Calculated properties

formula & system & method & maximum harmonic vibrational wavenumber [cm^-1] \\
\hline
[Ti(H₂O)₆]3+ in water & octahedral, doublet & B3LYP-D4/C-PCM with no outer waters & 3806 \\
aqueous [Ru(C₇H₃NO₄)(H₂O)₃]⁺ ion & distorted octahedral, doublet, ligand bound by 2 carboxyl O and 1 ring N; ligand, in any protonation state: dipicolinate & B3LYP-D4/C-PCM with no outer waters & 3793 \\
Cu(C₄H₅NO₄)(H₂O)⁻ (aq) & T-shaped, singlet, ligand bound by 1 amine N and 1 carboxyl O; ligand, in any protonation state: L-aspartate & B3LYP-D4/C-PCM with no outer waters & 3822 \\
[Ga(C₂H₄N₄)(H₂O)₅]3+ in water & octahedral, singlet, ligand bound by 1 ring N, protonated at ring N; ligand, in any protonation state: 3-amino-1,2,4-triazole & B3LYP-D4/C-PCM with no outer waters & 3788 \\
[RuO₄] in water & tetrahedral, singlet & B3LYP-D4/C-PCM with no outer waters & 969 \\
[Ge(C₃H₂O₄)(OH)₄]²⁻ anion in water & trigonal bipyramidal, singlet, ligand bound by 1 carboxyl O; ligand, in any protonation state: malonate & B3LYP-D4/C-PCM with no outer waters & 3811 \\
aqueous [Au(HSO₄)(OH)(H₂O)₂]⁺ ion & square planar, singlet, ligand bound by 1 sulfuryl O, protonated at sulfuryl O; ligand, in any protonation state: sulfate & B3LYP-D4/C-PCM with no outer waters & 3727 \\
Cu(C₇H₃NO₄)(H₂O)⁻ (aq) & distorted T-shaped, singlet, ligand bound by 1 carboxyl O and 1 ring N; ligand, in any protonation state: dipicolinate & B3LYP-D4/C-PCM with no outer waters & 3796 \\
[Cu(NO₂)(H₂O)₃] in water & roughly tetrahedral, singlet, ligand bound by 1 N; ligand, in any protonation state: nitrite & B3LYP-D4/C-PCM with no outer waters & 3830 \\
dication [Cu(C₂H₃N)(H₂O)₅]²⁺ in water & octahedral, doublet, ligand bound by 1 N; ligand, in any protonation state: acetonitrile & B3LYP-D4/C-PCM with no outer waters & 3841 \\
aqueous [Sr(C2O4)(H2O)6] & square antiprismatic, singlet, ligand bound by 2 carboxyl O; ligand, in any protonation state: oxalate & B3LYP-D4/C-PCM with no outer waters & 3850 \\
aqueous [Ga(H₃SiO₄)(OH)(H₂O)₄]⁺ ion & octahedral, singlet, ligand bound by 1 O, protonated at O ×3; ligand, in any protonation state: silicate & B3LYP-D4/C-PCM with no outer waters & 3821 \\
[Cu(C₂H₄NO₂)(H₂O)] in water & distorted T-shaped, singlet, ligand bound by 1 amine N and 1 carboxyl O; ligand, in any protonation state: glycinate & B3LYP-D4/C-PCM with no outer waters & 3814 \\
aqueous [VO4]³⁻ & tetrahedral, singlet & B3LYP-D4/C-PCM with no outer waters & 820 \\
[Si(C₂H₄NO₂)(OH)₃] in water & trigonal bipyramidal, singlet, ligand bound by 1 amine N and 1 carboxyl O; ligand, in any protonation state: glycinate & B3LYP-D4/C-PCM with no outer waters & 3822 \\
aqueous-phase NH₃OH⁺ & singlet, protonated at O on N and amine N; ligand, in any protonation state: hydroxylamine & B3LYP-D4/C-PCM with no outer waters & 3694 \\